First-principles data

At the r2SCAN+SOC level, V2Rh3(001) surface (#71) (6.9 Å film) shows an E_surf of 2.31 J m-2.
At the MACE-MPA-0+D3(BJ) (machine-learned potential) level, the (11-20) face of chromium dinitride (CrN2) (#187) (9.4 Å film) shows an E_surf of 2.80 J m-2.
According to BEEF-vdW, KScRu2O6(100) surface (#44) (5.6 Å film) (remark: doubtful: it includes the strain energy of another functional's geometry) has an E_surf of 0.70 J m-2.
At the DFT-HSE06 level, the (010) surface of PbO (P212121) (8.2 Å film) (remark: doubtful: a label or description may not fit the structure that was computed) shows an E_surf of 0.18 J m-2.
According to DFT-HSE06, ordered Mg0.5Cd0.5S(010) surface (#26) (14.1 Å film) has an E_surf of 0.41 J m-2.
According to BLYP, Ca3Al2Ge4(110) surface (#12) (15.4 Å film) (remark: doubtful: it includes the strain energy of another functional's geometry) has an E_surf of 0.56 J m-2.
At the DFT-r2SCAN level, the (11-20) surface of LuTlPo2 (R-3m) (6.6 Å film) shows an E_surf of 0.53 J m-2.
According to DFT-r2SCAN, SrRhGa3(100) surface (#107) (13.0 Å film) (remark: doubtful: the cell's symmetry or starting geometry may have kept it from a lower structure) has an E_surf of 1.00 J m-2.
According to DFT-PBEsol, omega-phase titanium(10-11) surface (20.5 Å film) has an E_surf of 2.21 J m-2. When Ti (phase not stated) is measured, the mean surface energy is 1.69 J/m² (solid-vapor, at the melting point).
According to DFT-PBEsol, Ag8Al(001) surface (#139) (4.1 Å film) has an E_surf of 1.15 J m-2.
According to SG4, LaNiGe2(001) surface (#63) (6.3 Å film) (remark: doubtful: it includes the strain energy of another functional's geometry) has an E_surf of 1.39 J m-2.
According to DFT-HSE06, AgCu2(110) surface (#139) (9.6 Å film) (remark: doubtful: it includes the strain energy of another functional's geometry) has an E_surf of 1.06 J m-2.
At the DFT-r2SCAN level, Ti2Ir3Sn2(11-20) surface (#160) (8.8 Å film) shows an E_surf of 1.43 J m-2.
At the DFT-PBEsol level, TiRuFeGe(110) surface (#216) (6.2 Å film) (remark: doubtful) shows an E_surf of 2.48 J m-2.
At the PET-OMat-S (machine-learned potential) level, Cr3Rh4(100) surface (#139) (6.6 Å film) shows an E_surf of 2.37 J m-2.
According to DFT (LDA), V2Sn(110) surface (#139) (4.6 Å film) (remark: doubtful: it includes the strain energy of another functional's geometry) has an E_surf of 1.70 J m-2.